DFT results

r2SCAN+rVV10 run on Bi2IrO5 (space group Pbam) finished: cell volume per atom = 13.4 Å³/atom
r2SCAN meta-GGA run on Au2Al3 (space group R-3m) finished: cell volume per atom = 18.7 Å³/atom
r2SCAN meta-GGA run on NbFeGe (space group P4/nmm) finished: bulk modulus = 180 GPa
r2SCAN meta-GGA run on Co9Al (space group P4/m) finished: cell volume per atom = 11.2 Å³/atom
r2SCAN+rVV10 run on RuNbO5 (space group P-1) finished: cell volume per atom = 11.3 Å³/atom
r2SCAN meta-GGA run on Lu3InC (space group Cmcm) finished: enthalpy of formation = -0.57 eV/atom
r2SCAN meta-GGA run on Mn3Ni2Be20Al5 (space group C2), wavelength: 633, thickness: 10 finished: minimum principal-axis plasma energy ħω_p,min = 1.22 eV, ratio of the two largest principal plasma energies (smaller/larger) = 0.83, reflectivity at 633 nm = 50 %, Q_LSP (−ε′/ε″) at 633 nm = 0.00, L* colour parameter = 75, a* value = 1
r2SCAN meta-GGA run on Y2PtO5 (space group P3m1) finished: calculated direct band gap = 2.15 eV
r2SCAN meta-GGA run on CaNbO3 (space group Pnma), (010) surface finished: vacuum work function = 2.91 eV
r2SCAN meta-GGA run on PdAl2O4 (space group P-1) finished: enthalpy of formation = -2.35 eV/atom
r2SCAN meta-GGA run on YMn4C4 (space group I4/m) finished: shear modulus μ = 88 GPa, Young's modulus of elasticity = 223 GPa
r2SCAN meta-GGA run on Nb5N4 (space group I4/mmm) finished: cell volume per atom = 12.2 Å³/atom
r2SCAN meta-GGA run on Cu8Si25 (space group P-3m1), NSP calculation finished: cell volume per atom = 17.9 Å³/atom
r2SCAN+U run on Ni4CoGeO8 (space group F-43m) finished: theoretical density = 5.92 g/cm³, formation energy ΔEcp relative to the most competing phases = 12 meV per atom
r2SCAN meta-GGA run on Cr3Si-type Nb3Si, (221) face finished: E_surf = 2.18 J/m^2
r2SCAN meta-GGA run on MnFe (space group R-3m), (01-12) face finished: vacuum work function = 4.47 eV